formula & symmetry & case & functional & remark & result \\
\hline
c-boron nitride & - & migration of the P interstitial, path: the lowest for long-range travel, charge +1 & HSE06 & not checked against measurements & migration barrier 4.04 eV \\
NbN (niobium nitride) & P-6m2, No. 187 & vacancy-mediated Bi diffusion, occupying the N lattice site, associated with a missing N atom & PBEsol on r²SCAN geometries & not checked against measurements; an upper bound; activation energies built on it missed their lab check & migration barrier (within the (001) plane) 3.79 eV; upper bound on the migration barrier (in all three dimensions) 4.73 eV; top of the highest hop in which the guest moves (above the lowest guest-vacancy pair) 3.16 eV \\
W$_{2}$N (ditungsten nitride) & I4$_{1}$/amd, No. 141 & migration of the vanadium interstitial & optB86b-vdW on r²SCAN geometries & not checked against measurements; the host's order may not be its lowest & migration barrier (along [010]) 0.24 eV; migration barrier (in all three dimensions) 0.63 eV; solution energy at the highest saddle (against bulk V) 5.97 eV \\
VN (vanadium nitride) & P-6m2, No. 187 & migration of the Pd interstitial & optB86b-vdW on r²SCAN geometries & not checked against measurements & migration barrier (in all three dimensions) 1.08 eV; solution energy at the highest saddle (against bulk Pd) 14.01 eV; energy of the true interstitial above the lowest form, where it takes a host atom's site 0.31 eV; migration barrier as a true interstitial, never resting on a host atom's site 1.72 eV \\
OsAl & Pm-3m, No. 221 & vacancy-mediated Rh diffusion, occupying the Os lattice site, associated with a missing Os atom & r2SCAN & not checked against measurements; activation energies built on it missed their lab check & migration barrier (in all three dimensions) 2.96 eV; top of the highest hop in which the guest moves (above the lowest guest-vacancy pair) 2.46 eV \\
θ-alumina & C2/m, No. 12 & Fe–vacancy pair moving on the Al sublattice, path: the lowest for long-range travel along one line, charge -3 & PBEsol & not checked against measurements & migration barrier 2.38 eV \\
IrAl & Pm-3m, No. 221 & vacancy-mediated vanadium diffusion, occupying the Al lattice site, associated with a missing Al atom & RPBE on r²SCAN geometries & not checked against measurements; activation energies built on it missed their lab check & migration barrier (in all three dimensions) 3.05 eV; top of the highest hop in which the guest moves (above the lowest guest-vacancy pair) 3.05 eV \\
Ni2Si & Pnma & Ge migration by the vacancy mechanism, on Ni's site, paired with a vacancy of Ni, axes b < a < c & RPBE on r²SCAN geometries & not checked against measurements; activation energies built on it missed their lab check & migration barrier (along [010]) 1.02 eV; upper bound on the migration barrier (in all three dimensions) 1.16 eV; top of the highest hop in which the guest moves (above the lowest guest-vacancy pair) 0.93 eV \\
RuSi & Pm-3m & Nb migration by the vacancy mechanism, on Si's site, paired with a vacancy of Si & optB86b-vdW on r²SCAN geometries & not checked against measurements; activation energies built on it missed their lab check & migration barrier (in all three dimensions) 3.86 eV; top of the highest hop in which the guest moves (above the lowest guest-vacancy pair) 3.86 eV \\
TaB$_{2}$ (tantalum diboride) & P6/mmm, No. 191 & migration of the Ga interstitial & RPBE on r²SCAN geometries & not checked against measurements & migration barrier (within the (001) plane) 2.74 eV; upper bound on the migration barrier (in all three dimensions) 4.08 eV; solution energy at the highest saddle (against bulk Ga) 11.03 eV; energy of the true interstitial above the lowest form, where it takes a host atom's site 3.80 eV; migration barrier as a true interstitial, never resting on a host atom's site 0.30 eV \\
Zr (zirconium) & P6$_{3}$/mmc, No. 194 & vacancy-mediated La diffusion, occupying the Zr lattice site, associated with a missing Zr atom & optB86b-vdW on r²SCAN geometries & not checked against measurements & migration barrier (in all three dimensions) 0.79 eV; top of the highest hop in which the guest moves (above the lowest guest-vacancy pair) 0.81 eV; solute-vacancy binding energy (positive if they attract) 0.44 eV \\
ZrB$_{2}$ (zirconium diboride) & P6/mmm, No. 191 & migration of the Re interstitial & r2SCAN & not checked against measurements & migration barrier (within the (001) plane) 2.85 eV; migration barrier (in all three dimensions) 3.04 eV; energy of the true interstitial above the lowest form, where it takes a host atom's site 1.41 eV; migration barrier as a true interstitial, never resting on a host atom's site 1.57 eV \\